Within PBEsol, LuYO₃ [P3m1, trigonal] (fixed LaYO₃ cell) is found to have a lowest optical phonon at the zone centre (negative if imaginary) of 79.65 cm⁻¹, a mean electronic relative permittivity of 4.424, a long-wavelength refractive index (mean over directions) of 2.103 and a birefringence (extraordinary less ordinary index) of -0.017.
Within EAM (force field), TaCu [R3̄m, rhombohedral] (remark: without LO-TO splitting) is found to have a highest zone-center phonon of 237 cm⁻¹.